DFT (PBEsol) run on SrGd2O4 in Fd-3m, Pb substituting for Sr, 1 in 4 finished: lattice parameter a = 9.847 Å, mean dopant-site bond length (CN = 4) = 2.414 Å, change in average atomic volume = 0.258 %
WC run on Sr2Au4ZnAl3 in C222 finished: mean density of states in a window of roughly ±0.4 eV centred on EF = 0.490 states/eV per atom
MACE-MPA-0 (machine-learned potential) run on LaLu3Al4O12 in Im-3m finished: heat of formation = -3.33 eV atom⁻¹
MS-PBEl run on C15 TiCo2, As at the Ti position, 1 in 8 finished: mean density of states in a window of roughly ±0.4 eV centred on EF = 0.908 states/eV per atom, spin polarisation in the vicinity of the Fermi level = -22.62 %, total spin magnetic moment of the cell = 15.08 Bohr magnetons, largest single-site spin moment (m_max) = 1.265 Bohr magnetons
DFT (r2SCAN) run on As1 Ca1 Mn2 N1 in Cmcm, no. 63, neutral interstitial Ca, 30-atom cell finished: calculated maximum gap around the Fermi energy = 0.455 eV, calculated E_LUMO − E_HOMO = 0.000 eV
HSE12+SOC run on Fe1 Rh1 Ti4(110) surface in P4/mmm, no. 123, 4.2 Å film finished: work function Φ = 4.09 eV
r2SCAN+D3(BJ)-ATM run on InAlS3 in C2/m finished: volume per atom = 23.3 Å^3/atom
MS0 run on Ir1 Pt1 Si2 Zr2(100) surface in Pmn2_1, no. 31, 7.8 Å film finished: work function Φ = 4.40 eV
WC run on Ag1 Sc6 Zr2(10-10) surface in P-62m, no. 189, 7.3 Å film finished: mean density of states in a window of roughly ±0.2 eV centred on EF = 1.735 states/eV per atom
DFT (LDA) run on Ni1 Si4 Zr4 in C2/m, no. 12, neutral missing Si atom (9-fold site), 27-atom cell, from the pure elements (remark: doubtful: it includes the strain energy of another functional's geometry) finished: formation energy E_f = 3.44 eV
HSEsol run on Cr1 V11(010) surface in Cmmm, no. 65, 12.5 Å film finished: mean density of states in a window of roughly ±0.2 eV centred on EF = 1.138 states/eV per atom
hybrid DFT (HSE06) run on Ba1 Si2, (010)-oriented slab, about 8 Å thick, with La for the outermost Ba finished: calculated energy band gap = 0.00 eV
hybrid DFT (HSE06) run on LaTeO4F in C2/m, neutral Te vacancy, 28-atom cell finished: calculated maximum gap around the Fermi energy = 2.631 eV, calculated E_LUMO − E_HOMO = 2.631 eV, total spin magnetic moment of the cell = 2 Bohr magnetons, largest single-site spin moment (m_max) = 0.672 Bohr magnetons
DFT (LDA) run on Ag1 K4 Li3 Se4 in I-42m, no. 121 finished: heat of formation = -1.13 eV atom⁻¹
DFT (PBEsol) run on Nb1 Ta1 W2(110) surface in Fm-3m, no. 225, 4.5 Å film finished: mean density of states in a window of roughly ±0.2 eV centred on EF = 1.315 states/eV per atom
DFT (PBEsol) run on Yb2Si2O7 in C2/m, N substituting for O (site 1 of 3), 14.3% N finished: mean density of states in a window of roughly ±0.4 eV centred on EF = 2.830 states/eV per atom